Within RPBE molecular dynamics, one impact of a neutral 25 eV Ar atom on fluorinated monoclinic HfO2(-111), with 18.3 F per nm², after adding 3.1 HF per nm² (polar angle 0°, aim 0.1 Å from highest Hf, trajectory clearing F at 1.7 Å above the top by 0.82 Å and Hf at the top by 0.10 Å, T$_{slab}$ = 0 K) (remark: not checked against measurements; one trajectory, not a mean) is found to have a number of the slab's original bonds that stay broken between surviving atoms after relaxing of 2 and a number of bonds formed in the slab between the remaining atoms after relaxation of 2.